Computed values

The band of the symmetric Al-O stretch of OH bonded to Al (mixed with the Al-O stretch of O bonded to Al and Si; bend of OH bonded to Al; one mode per cell) at the reacting site before the step Al-O-H* + Hf(NMe2)4 → Al-O-Hf(NMe2)3* + HNMe2 (earlier: AlMe3 monomer binds at O-H and loses Me as CH4, then H2O replaces the grafted group's Me with OH, releasing CH4 (twice)) on SiO2(101) (α-cristobalite, 4.9 single silanols/nm²) (1.6 nm² surface cell) was studied in PBEsol, where its d_avg of the bonds involved in the stretching mode equals 1.737 Å.